Calculations on the aqueous cleavage of the Si-H bond of Si-H on the dimer of a nine-atom cage cut from Si(100) and capped with H (a cluster model of silicon) by water (3 additional explicit water molecules, pure water, associative mechanism) with ωB97M-V/SMD//B3LYP-D4 (remark: this method missed its lab check) yield an electronic energy ΔE of the prereaction complex referenced to the free reactants of -21.6 kJ/mol, an electronic energy of TS1 (Si–O bond formation and 2 H transfers) relative to the separated reactants of 71.3 kJ/mol, an electronic energy of the adduct intermediate relative to the separated reactants of 69.5 kJ/mol, an electronic energy of the second transition state relative to the separated reactants (Si-H breaks and 2 H transfers) of 100.9 kJ/mol and an electronic energy change from the isolated reactants to the product complex of -43.5 kJ/mol.

With ωB97M-V/SMD//B3LYP-D4, we obtain for the aqueous cleavage of the Si-N bond of Si(NH2)-NH at a corner of the cage Si4(NH)6, whose other corners bear H (a cluster model of silicon nitride) by HF (3 further explicit waters, etchant at 1 mol/L, direct path with no adduct) (remark: this method missed its lab check) an electronic energy ΔE of the prereaction complex referenced to the free reactants of -60.4 kJ/mol, an electronic energy of the transition state relative to the separated reactants (Si-F forms and Si-N breaks) of -44.8 kJ/mol and an electronic energy change from the isolated reactants to the product complex of -162.1 kJ/mol.

Calculations on In–O bond cleavage in In(OH)2(H2O)-OIn(OH)2(H2O) (a cluster model of In2O3) by HBr in aqueous solution (1 M pre-complexed etchant, +3 explicit H2O, new metal-ligand bond forms first) with ωB97M-V/SMD//B3LYP-D4 (remark: this method missed its lab check; includes the metal's uptake of water; the metal may hold too few waters; forms with a further bridge, which can be much lower, were left out) yield an electronic energy ΔE of the prereaction complex referenced to the free reactants of -162.0 kJ/mol, a relative electronic energy of TS1 (In–Br bond forming, separated reactants = 0) of -155.4 kJ/mol, an E_el(TS2, In–O cleavage) − E_el(separated reactants) of -156.2 kJ/mol and an electronic energy change from the isolated reactants to the product complex of -157.6 kJ/mol.

With ωB97M-V/SMD//B3LYP-D4, we obtain for germanium Ge-Ge bond oxidation (aqueous, oxidizer H2O2, cluster model Ge(GeH3)2(OH)-GeH3) (oxidation in a single elementary step, 1 molar etchant, 3 more waters included explicitly) (remark: this method missed its lab check) an electronic energy ΔE of the prereaction complex referenced to the free reactants of -36.9 kJ/mol and an electronic energy change from the isolated reactants to the product complex of -415.8 kJ/mol.

With ωB97M-V/SMD//B3LYP-D4, we obtain for the aqueous cleavage of the Si-H bond of Si(SiH3)(CH3)(OH)-H (a cluster model of silicon with carbon) by OH⁻ (3 further explicit waters, etchant at 1 mol/L, associative path) (remark: this method missed its lab check) an electronic energy ΔE of the prereaction complex referenced to the free reactants of -66.9 kJ/mol, a relative electronic energy of TS1 (Si–O bond forming, separated reactants = 0) of -28.1 kJ/mol, an electronic energy of the adduct intermediate relative to the separated reactants of -44.8 kJ/mol, an electronic energy of the second transition state relative to the separated reactants (Si-H breaks and 2 H transfers) of -13.3 kJ/mol and an electronic energy change from the isolated reactants to the product complex of -126.1 kJ/mol.

Calculations on the aqueous cleavage of the In-O bond of In(OH)2(H2O)-OZn(OH)(H2O)2 (a cluster model of an oxide of In, Ga, Zn or Sn, such as IGZO or ITO) by HCl (1 M pre-complexed etchant, +3 explicit H2O, new metal-ligand bond forms first) with ωB97M-V/SMD//B3LYP-D4 (remark: this method missed its lab check; includes the metal's uptake of water; the metal may hold too few waters; forms with a further bridge, which can be much lower, were left out) yield an electronic energy ΔE of the prereaction complex referenced to the free reactants of -134.5 kJ/mol, a relative electronic energy of TS1 (In–Cl bond forming, separated reactants = 0) of -122.7 kJ/mol, a ΔE_el(INT1, bond intact, new non-aqua ligand on the metal) vs. separated reactants of -146.4 kJ/mol, a ΔE(TS2, H transfer) relative to separated reactants of -107.5 kJ/mol, an electronic energy, with respect to the isolated reactants, of the second intermediate with the bond unbroken and a new group other than H2O bound to the metal centre of -123.1 kJ/mol and an electronic energy of the third saddle point (In-O breaking) relative to the separated-reactant limit of -110.5 kJ/mol.

Calculations on the aqueous cleavage of the Ge-Si bond of GeH2(SiH3)-SiH3 (a cluster model of SiGe) by water (helped by HF) (3 further explicit waters, etchant at 1 mol/L, direct path with no adduct) with ωB97M-V/SMD//B3LYP-D4 (remark: this method missed its lab check) yield an electronic energy ΔE of the prereaction complex referenced to the free reactants of -22.9 kJ/mol, an electronic energy of the transition state relative to the separated reactants (Si-F forms, Ge-O forms, Ge-Si breaks and H transfer) of 140.6 kJ/mol and an electronic energy change from the isolated reactants to the product complex of -12.0 kJ/mol.

With ωB97M-V/SMD//B3LYP-D4, we obtain for the aqueous cleavage of the Sn-O bond of Sn(OH)3-OZn(OH)(H2O)2 (a cluster model of an oxide of In, Ga, Zn or Sn, such as IGZO or ITO) by oxalic acid (3 further explicit waters, etchant at 1 mol/L) (remark: this method missed its lab check; includes the metal's uptake of water; the metal may hold too few waters; forms with a further bridge, which can be much lower, were left out) an electronic energy ΔE of the prereaction complex referenced to the free reactants of -138.4 kJ/mol and an electronic energy change from the isolated reactants to the product complex of -210.3 kJ/mol.

With ωB97M-V/SMD//B3LYP-D4, we obtain for the reaction in water in which the HO2⁻ anion oxidizes the Ge–H bond of GeH3-H (oxidation in a single elementary step, 1 molar etchant, 3 more waters included explicitly) (remark: this method missed its lab check) an electronic energy ΔE of the prereaction complex referenced to the free reactants of -15.4 kJ/mol and an electronic energy change from the isolated reactants to the product complex of -384.6 kJ/mol.

With ωB97M-V/SMD//B3LYP-D4, we obtain for Si nitride Si-N bond cleavage by NH2O⁻ (Si(OH)3-NH2 cluster, aqueous phase) (3 extra explicit H2O, [etchant] = 1 M, associative pathway) (remark: this method missed its lab check) an electronic energy ΔE of the prereaction complex referenced to the free reactants of -89.9 kJ/mol, a relative electronic energy of TS1 (Si–O bond forming, separated reactants = 0) of -53.7 kJ/mol, an electronic energy ΔE of the first intermediate (an adduct) with the separated reactants as zero of -73.8 kJ/mol, a ΔE(TS2, H transfer) relative to separated reactants of -48.2 kJ/mol, an electronic energy of the second reaction intermediate (adduct) measured from the reactants at infinite separation of -74.2 kJ/mol and a TS3 electronic energy (H transfer, vs. free reactants) of -65.5 kJ/mol.

Calculations on the aqueous cleavage of the Ge-Ge bond of Ge(GeH3)2F-GeH3 (a cluster model of germanium) by HF (3 further explicit waters, etchant at 1 mol/L, direct path with no adduct) with ωB97M-V/SMD//B3LYP-D4 (remark: this method missed its lab check) yield an electronic energy ΔE of the prereaction complex referenced to the free reactants of -29.0 kJ/mol, an electronic energy of the transition state relative to the separated reactants (Ge-F forms, Ge-Ge breaks and 4 H transfers) of 99.3 kJ/mol and an electronic energy change from the isolated reactants to the product complex of -33.0 kJ/mol.

With ωB97M-V/SMD//B3LYP-D4, we obtain for the aqueous cleavage of the Si-N bond of Si(OH)3-NHSiH3 (a cluster model of silicon nitride) by water (helped by NH4⁺) (3 extra explicit H2O, [etchant] = 1 M, associative pathway) (remark: this method missed its lab check) an electronic energy ΔE of the prereaction complex referenced to the free reactants of -44.8 kJ/mol, an electronic energy change from the isolated reactants to the first TS (silicon–oxygen bond formation and hydrogen transfer) of 7.3 kJ/mol, an electronic energy ΔE of the first intermediate (an adduct) with the separated reactants as zero of -11.0 kJ/mol, an E_el(TS2, 2 H transfers) − E_el(separated reactants) of 0.2 kJ/mol, an electronic energy of the second reaction intermediate (adduct) measured from the reactants at infinite separation of -52.2 kJ/mol and an electronic energy of the third saddle point (Si-N breaking) relative to the separated-reactant limit of -38.5 kJ/mol.

With ωB97M-V/SMD//B3LYP-D4, we obtain for Ge–O bond cleavage in GeCl3-OGeH3 (a cluster model of GeO2) by HF together with H3O⁺ in aqueous solution (3 extra explicit H2O, [preassociated etchant] = 1 M, associative mechanism) (remark: this method missed its lab check) an electronic energy ΔE of the prereaction complex referenced to the free reactants of -35.8 kJ/mol, an electronic energy change from the isolated reactants to the first TS (germanium–fluorine bond formation and hydrogen transfer) of -24.0 kJ/mol, an electronic energy ΔE of the first intermediate (an adduct) with the separated reactants as zero of -41.5 kJ/mol, a ΔE(TS2, H transfer) relative to separated reactants of -33.2 kJ/mol, an electronic energy of the second reaction intermediate (adduct) measured from the reactants at infinite separation of -39.7 kJ/mol and an electronic energy of the third transition state relative to the separated reactants (Ge-O forms and H transfer) of -32.4 kJ/mol.

Calculations on the splitting of the Ge–H bond in Ge(GeH3)2F–H (a cluster mimicking Ge) on reaction with HF under aqueous conditions (3 extra explicit H2O, [etchant] = 1 M, associative pathway) with ωB97M-V/SMD//B3LYP-D4 (remark: this method missed its lab check) yield an electronic energy ΔE of the prereaction complex referenced to the free reactants of -26.4 kJ/mol, an electronic energy of TS1 (Ge–F bond formation and 2 H transfers) relative to the separated reactants of -10.5 kJ/mol, an electronic energy of the adduct intermediate relative to the separated reactants of -11.4 kJ/mol, an E_el(TS2, Ge–H breaking and H transfer) − E_el(separated reactants) of 80.6 kJ/mol and an electronic energy change from the isolated reactants to the product complex of -36.2 kJ/mol.

With ωB97M-V/SMD//B3LYP-D4, we obtain for Si–O bond cleavage in Si(OSiH3)2(OH)-OH (a cluster model of SiO2) by HF in aqueous solution (3 extra explicit H2O, [etchant] = 1 M, associative pathway) (remark: this method missed its lab check) an electronic energy ΔE of the prereaction complex referenced to the free reactants of -38.1 kJ/mol, an electronic energy change from the isolated reactants to the first TS (silicon–fluorine bond formation and hydrogen transfer) of -10.7 kJ/mol, an electronic energy ΔE of the first intermediate (an adduct) with the separated reactants as zero of -35.2 kJ/mol, an E_el(TS2, 2 H transfers) − E_el(separated reactants) of -14.0 kJ/mol, an electronic energy of the second reaction intermediate (adduct) measured from the reactants at infinite separation of -44.5 kJ/mol and an electronic energy of the third saddle point (Si-O breaking) relative to the separated-reactant limit of -34.3 kJ/mol.

With ωB97M-V/SMD//B3LYP-D4, we obtain for Si–Ge bond oxidation in SiF3-GeH3 (SiGe cluster model) by aqueous H2O2 (with 3 extra water molecules treated explicitly, 1 mol L⁻¹ etchant, oxidation via a multistep mechanism) (remark: this method missed its lab check) an electronic energy ΔE of the prereaction complex referenced to the free reactants of -23.1 kJ/mol, an electronic energy change from the isolated reactants to the first TS (silicon–oxygen bond formation and hydrogen transfer) of -12.7 kJ/mol, an electronic energy of the adduct intermediate relative to the separated reactants of -24.4 kJ/mol, an electronic energy of the second transition state relative to the separated reactants (Ge-O forms, Si-Ge breaks, O-O breaks and H transfer) of 6.9 kJ/mol and an electronic energy change from the isolated reactants to the product complex of -511.9 kJ/mol.

With ωB97M-V/SMD//B3LYP-D4, we obtain for the aqueous cleavage of the Si-H bond of Si(BH3⁻)(SiH3)(OH)-H (a cluster model of silicon with boron) by OH⁻ (3 extra explicit H2O, [etchant] = 1 M, associative pathway) (remark: this method missed its lab check; continuum solvation is poor at so high a charge) an electronic energy ΔE of the prereaction complex referenced to the free reactants of -47.3 kJ/mol, a relative electronic energy of TS1 (Si–O bond forming, separated reactants = 0) of 5.0 kJ/mol, an electronic energy ΔE of the first intermediate (an adduct) with the separated reactants as zero of 1.1 kJ/mol, an E_el(TS2, Si–H cleavage) − E_el(separated reactants) of 12.6 kJ/mol, an E_el(INT2, bond cleaved, new group on the center) − E_el(separated reactants) of -30.3 kJ/mol and a TS3 electronic energy (H transfer, vs. free reactants) of -15.3 kJ/mol.

With ωB97M-V/SMD//B3LYP-D4, we obtain for Si–O bond scission in aqueous Si(OH)F2-OSi(OH)3, a molecular model of SiO2, by H2O with the aid of H3PO4 (3 extra explicit H2O, [etchant] = 1 M, associative pathway) (remark: this method missed its lab check) an electronic energy ΔE of the prereaction complex referenced to the free reactants of -65.5 kJ/mol, a relative electronic energy of TS1 (Si–O bond forming, separated reactants = 0) of -46.1 kJ/mol, an electronic energy ΔE of the first intermediate (an adduct) with the separated reactants as zero of -57.5 kJ/mol, a ΔE(TS2, H transfer) relative to separated reactants of -45.4 kJ/mol, an electronic energy of the second reaction intermediate (adduct) measured from the reactants at infinite separation of -48.4 kJ/mol and a TS3 electronic energy (H transfer, vs. free reactants) of -30.8 kJ/mol.

Calculations on Si–O bond cleavage in Si(OSiH3)(OH)2-OSiH3 (a cluster model of SiO2) by aqueous NH2OH attacking through its O atom (3 extra explicit H2O, [etchant] = 1 M, associative pathway) with ωB97M-V/SMD//B3LYP-D4 (remark: this method missed its lab check) yield an electronic energy ΔE of the prereaction complex referenced to the free reactants of -43.8 kJ/mol, a relative electronic energy of TS1 (Si–O bond forming, separated reactants = 0) of -24.4 kJ/mol, an electronic energy of the adduct intermediate relative to the separated reactants of -41.8 kJ/mol, an E_el(TS2, Si–O cleavage) − E_el(separated reactants) of 23.7 kJ/mol and an electronic energy change from the isolated reactants to the product complex of -18.5 kJ/mol.

With ωB97M-V/SMD//B3LYP-D4, we obtain for wet-chemical oxidation of the Si-H bond in SiF3-H with an aqueous H2O2 solution (with 3 extra water molecules treated explicitly, 1 mol L⁻¹ etchant, oxidation via a multistep mechanism) (remark: this method missed its lab check) an electronic energy ΔE of the prereaction complex referenced to the free reactants of -20.8 kJ/mol, an electronic energy of the adduct intermediate relative to the separated reactants of -27.5 kJ/mol, an electronic energy of the second transition state relative to the separated reactants (H-O forms, Si-H breaks, O-O breaks and H transfer) of 33.5 kJ/mol and an electronic energy change from the isolated reactants to the product complex of -502.6 kJ/mol.

Calculations on the aqueous cleavage of the B-O bond of B(OH)2-OPO(OH)2 (a cluster model of borophosphosilicate glass) by HF (3 extra explicit H2O, [etchant] = 1 M, associative pathway) with ωB97M-V/SMD//B3LYP-D4 (remark: this method missed its lab check) yield an electronic energy ΔE of the prereaction complex referenced to the free reactants of -60.2 kJ/mol, an electronic energy change from the isolated reactants to the first TS (boron–fluorine bond formation and hydrogen transfer) of -32.4 kJ/mol, an electronic energy of the adduct intermediate relative to the separated reactants of -79.0 kJ/mol, an E_el(TS2, B–O cleavage) − E_el(separated reactants) of -62.0 kJ/mol and an electronic energy change from the isolated reactants to the product complex of -73.9 kJ/mol.

With ωB97M-V/SMD//B3LYP-D4, we obtain for Si–N bond cleavage by HF together with H3O⁺ in the silicon nitride cluster model Si(NH2)(OH)2-NH2 in aqueous solution (3 extra explicit H2O, [preassociated etchant] = 1 M, associative mechanism) (remark: this method missed its lab check) an electronic energy ΔE of the prereaction complex referenced to the free reactants of -86.7 kJ/mol, a relative electronic energy of TS1 (Si–O bond forming, separated reactants = 0) of -86.1 kJ/mol, an electronic energy ΔE of the first intermediate (an adduct) with the separated reactants as zero of -120.0 kJ/mol, an E_el(TS2, 2 H transfers) − E_el(separated reactants) of -110.4 kJ/mol, an electronic energy of the second reaction intermediate (adduct) measured from the reactants at infinite separation of -173.0 kJ/mol and an electronic energy of the third transition state relative to the separated reactants (Si-F forms and 3 H transfers) of -120.9 kJ/mol.

With ωB97M-V/SMD//B3LYP-D4, we obtain for the aqueous cleavage of the Si-N bond of Si(SiH3)(NH2)2-NHSiH3 (a cluster model of silicon-rich nitride) by water (3 further explicit waters, in pure water, associative path) (remark: this method missed its lab check) an electronic energy ΔE of the prereaction complex referenced to the free reactants of -34.6 kJ/mol, a relative electronic energy of TS1 (Si–O bond forming, separated reactants = 0) of 20.2 kJ/mol, an electronic energy ΔE of the first intermediate (an adduct) with the separated reactants as zero of -71.0 kJ/mol, a ΔE(TS2, H transfer) relative to separated reactants of -22.2 kJ/mol, an electronic energy of the second reaction intermediate (adduct) measured from the reactants at infinite separation of -29.7 kJ/mol and a TS3 electronic energy (H transfer, vs. free reactants) of -25.8 kJ/mol.

Calculations on germanium Ge-Ge bond oxidation (aqueous, oxidizer H2SO5, cluster model GeH2(GeH3)-GeH3) (concerted oxidation pathway, 3 extra explicit waters, 1 mol L⁻¹ pre-associated etchant) with ωB97M-V/SMD//B3LYP-D4 (remark: this method missed its lab check) yield an electronic energy ΔE of the prereaction complex referenced to the free reactants of -23.6 kJ/mol and an electronic energy change from the isolated reactants to the product complex of -410.1 kJ/mol.

With ωB97M-V/SMD//B3LYP-D4, we obtain for neutral Ga–N bond hydrolysis in Ga(OH)2(H2O)–NHGa(OH)2(H2O) (GaN cluster model) in water (hydrolysis in pure water, 3 additional explicit water molecules) (remark: this method missed its lab check; includes the metal's uptake of water; the metal may hold too few waters; forms with a further bridge, which can be much lower, were left out) an electronic energy ΔE of the prereaction complex referenced to the free reactants of -65.0 kJ/mol, a classical barrier height for Ga–N bond rupture relative to separated reactants of -1.5 kJ/mol and an electronic energy change from the isolated reactants to the product complex of -78.9 kJ/mol.

With ωB97M-V/SMD//B3LYP-D4, we obtain for the aqueous oxidation of the Si-Si bond of Si(SiH3)(OH)2-SiH3 (a cluster model of silicon) by H2O2 with H3O⁺ (nonconcerted oxidation, 3 additional explicit H₂O, 1 M preformed etchant complex) (remark: this method missed its lab check) an electronic energy ΔE of the prereaction complex referenced to the free reactants of -50.7 kJ/mol, an electronic energy change from the isolated reactants to the first TS (silicon–oxygen bond formation and hydrogen transfer) of -0.7 kJ/mol, an electronic energy of the adduct intermediate relative to the separated reactants of -3.4 kJ/mol, an electronic energy of the second transition state relative to the separated reactants (Si-O forms, Si-Si breaks, O-O breaks and 3 H transfers) of 32.2 kJ/mol and an electronic energy change from the isolated reactants to the product complex of -597.2 kJ/mol.

Calculations on the Si–O bond-breaking reaction of H3PO4 with the titanium silicate cluster Si(OH)3-OTi(OH)3 in water (3 extra explicit H2O, [etchant] = 1 M, associative pathway) with ωB97M-V/SMD//B3LYP-D4 (remark: this method missed its lab check; includes the metal's uptake of water; the metal may hold too few waters; forms with a further bridge, which can be much lower, were left out) yield an electronic energy ΔE of the prereaction complex referenced to the free reactants of -71.4 kJ/mol, a relative electronic energy of TS1 (Si–O bond forming, separated reactants = 0) of -23.7 kJ/mol, an electronic energy ΔE of the first intermediate (an adduct) with the separated reactants as zero of -30.7 kJ/mol, a ΔE(TS2, H transfer) relative to separated reactants of -1.1 kJ/mol, an electronic energy of the second reaction intermediate (adduct) measured from the reactants at infinite separation of -26.6 kJ/mol and an electronic energy of TS3 (Si–O bond cleavage and H transfer) relative to separated reactants of -6.4 kJ/mol.

With ωB97M-V/SMD//B3LYP-D4, we obtain for the aqueous cleavage of the Si-O bond of Si(C2H5)(OH)2-OSiH3 (a cluster model of a low-k film or a silane's monolayer) by OH⁻ (3 extra explicit H2O, [etchant] = 1 M, associative pathway) (remark: this method missed its lab check) an electronic energy ΔE of the prereaction complex referenced to the free reactants of -81.3 kJ/mol, a relative electronic energy of TS1 (Si–O bond forming, separated reactants = 0) of -28.6 kJ/mol, an electronic energy of the adduct intermediate relative to the separated reactants of -54.8 kJ/mol, an E_el(TS2, Si–O cleavage) − E_el(separated reactants) of -45.2 kJ/mol and an electronic energy change from the isolated reactants to the product complex of -86.3 kJ/mol.

Calculations on the aqueous reaction Si(OSiH3)2(NH2)-NHSiH3 + H3O⁺ (acid hydrolysis of the Si-N bond, silicon oxynitride cluster model) (3 extra explicit H2O, [etchant] = 1 M, associative pathway) with ωB97M-V/SMD//B3LYP-D4 (remark: this method missed its lab check) yield an electronic energy ΔE of the prereaction complex referenced to the free reactants of -71.0 kJ/mol, a relative electronic energy of TS1 (Si–O bond forming, separated reactants = 0) of -61.8 kJ/mol, an electronic energy ΔE of the first intermediate (an adduct) with the separated reactants as zero of -81.5 kJ/mol, a ΔE(TS2, H transfer) relative to separated reactants of -64.6 kJ/mol, an electronic energy of the second reaction intermediate (adduct) measured from the reactants at infinite separation of -75.2 kJ/mol and a TS3 electronic energy (H transfer, vs. free reactants) of -66.4 kJ/mol.

Calculations on the aqueous cleavage of the B-O bond of B(OH)2-OB(OH)2 (a cluster model of B2O3) by acid hydrolysis with H3O⁺ (3 further explicit waters, etchant at 1 mol/L, associative path) with ωB97M-V/SMD//B3LYP-D4 (remark: this method missed its lab check; probably too high, as the hydronium must stay beside the bond) yield an electronic energy ΔE of the prereaction complex referenced to the free reactants of -35.6 kJ/mol, a relative electronic energy of TS1 (B–O bond forming, separated reactants = 0) of -9.4 kJ/mol, an electronic energy ΔE of the first intermediate (an adduct) with the separated reactants as zero of -22.6 kJ/mol, a ΔE(TS2, H transfer) relative to separated reactants of -3.4 kJ/mol, an electronic energy of the second reaction intermediate (adduct) measured from the reactants at infinite separation of -6.6 kJ/mol and an electronic energy of TS3 (B–O bond cleavage and H transfer) relative to separated reactants of -3.5 kJ/mol.

Calculations on the aqueous cleavage of the V-O bond of VO(OH)2-OVO(OH)2 (a cluster model of V2O5) by H3PO4 (3 further explicit waters, etchant at 1 mol/L, a path on which the metal first binds the new group) with ωB97M-V/SMD//B3LYP-D4 (remark: this method missed its lab check; includes the metal's uptake of water; the metal may hold too few waters; forms with a further bridge, which can be much lower, were left out) yield an electronic energy ΔE of the prereaction complex referenced to the free reactants of -45.2 kJ/mol, a relative electronic energy of TS1 (V–O bond forming, separated reactants = 0) of -34.4 kJ/mol, a ΔE_el(INT1, bond intact, new non-aqua ligand on the metal) vs. separated reactants of -72.0 kJ/mol, a ΔE(TS2, H transfer) relative to separated reactants of -38.0 kJ/mol, an electronic energy, with respect to the isolated reactants, of the second intermediate with the bond unbroken and a new group other than H2O bound to the metal centre of -54.9 kJ/mol and an electronic energy of the third saddle point (V-O breaking) relative to the separated-reactant limit of -29.2 kJ/mol.

With ωB97M-V/SMD//B3LYP-D4, we obtain for the aqueous cleavage of the Si-O bond of Si(OH)2-O in the ring Si(OH)2O(Si(OH)2O) (a cluster model of strained SiO2) by HF2⁻ (3 further explicit waters, etchant at 1 mol/L, associative path) (remark: this method missed its lab check) an electronic energy ΔE of the prereaction complex referenced to the free reactants of -70.1 kJ/mol, a relative electronic energy of TS1 (Si–F bond forming, separated reactants = 0) of -57.7 kJ/mol, an electronic energy of the adduct intermediate relative to the separated reactants of -120.4 kJ/mol, a relative electronic energy of transition state 2 (Si-O scission and H transfer, separated reactants as zero) of -110.4 kJ/mol and an electronic energy change from the isolated reactants to the product complex of -179.4 kJ/mol.